Q: What does r2SCAN meta-GGA give for a (0001) slab of F6IrNi (P-31c, #163) (terminated by half a layer of Ni, with 3 F beneath)?
A: The position of filled surface states above the valence band edge is 0.18 eV and the average surface stress (f_xx + f_yy)/2 (positive in tension) is -2.0 N/m.